Simulation summary

When the reaction [C4H9S]* + InMe3 → Me* + [C4H9S]InMe2 (InMe3 = trimethylindium) at a full inhibitor layer of butanethiol (bound by BuSH → C4H9S* + ½ H2; 5.9 per nm²) on clean (110) surface of molybdenum (lateral cell area: 1.54 nm²) is calculated with optB88-vdW//r²SCAN+rVV10 (remark: not checked against measurements; from a constrained structure, not a true saddle; the top may be a constrained point on the way into the layer), the transition-state energy referenced to the reactants at infinite separation is 2.68 eV.

We ran HSE06 on r²SCAN+rVV10 geometries on the 180° domain boundary on (10-10) in wurtzite Al0.667Sc0.167Y0.167N (IDB* boundary (zigzag), random-alloy model with 216 sites, one configuration only) (remark: not checked against measurements) and found that its γDW is 146 mJ/m² and its mean domain-wall motion barrier (rigid planar wall, one step) is 370 mJ/m².

We ran PBE0-D3(BJ)//ωB97X-D3(BJ) on the gas-phase reaction between SiH(CH3)3 and atomic H yielding Si(CH3)3 and H2 by abstraction and found that its H(products) − H(reactants) at 298 K is -40.3 kJ/mol.

We ran optB88-vdW//rev-vdW-DF2 on the (110) surface plane of tetragonal Pt2Si (I4/mmm, #139) (outer planes as cut: Pt2/Si/Pt2/Si at depths of 0.0/1.4/2.8/4.2 Å, axes: 4.0 × 4.0 × 6.0 Å) (remark: not checked against measurements) and found that its γ_surf (at mid-range chemical potentials) is 2.1 J/m².

When an In atom (bonded to 6 O; 3.93 Å from the defect) at interstitial H (charge +1; as a hydroxyl; nearest metals Zn at 2.4 Å, Zn at 2.5 Å, In at 2.6 Å, In at 2.7 Å and In at 2.9 Å) in amorphous In-Zn oxide (In:Zn = 2:1) is calculated with r2SCAN meta-GGA (remark: such values missed their lab check, which had only other elements; a learned potential made the glass), the ¹¹⁵In NMR quadrupolar coupling parameter C_Q is -212 MHz and the EFG asymmetry parameter η is 0.77.

When wurtzite Al0.75Sc0.25N doped with 12.5% La on the cation sites (zero stress, single Al30Sc12La6N48 SQS, homogeneous polarization switching via the nonpolar h-BN-like phase) is calculated with HSE06 on r²SCAN+rVV10 geometries (remark: not checked against measurements), the ferroelectric switching barrier is 167.1 meV per formula unit.

When the reaction 31 Ni(CH2CHCH2)Cp(g) + 6 Si2Cl6(g) + 18 H2(g) → Ni31Si12(s) + 31 CpH(g) + 31 CH2CCH2(g) + 36 HCl(g) is calculated with ωB97M(2) with measured sublimation enthalpies and rev-vdW-DF2's formation energy of the solid (remark: the same calculation in ωB97M-V missed its lab check), the reaction enthalpy at 298 K is 74.22 eV.

We ran scalar-relativistic r²SCAN on an isolated neutral Ti–Cu atom pair (lowest state found, referenced to the free atoms) (remark: not checked against measurements; r2SCAN's free Ti atom has a configuration that isn't the lowest in CCSD(T)) and found that its interaction energy at a separation of 0.8 Å is 189.2 eV, its interaction energy at a separation of 0.9 Å is 116.0 eV, its interaction energy at a separation of 1 Å is 71.57 eV, its interaction energy at a separation of 1.1 Å is 43.80 eV, its interaction energy at a separation of 1.2 Å is 26.59 eV and its interaction energy at a separation of 1.3 Å is 16.02 eV.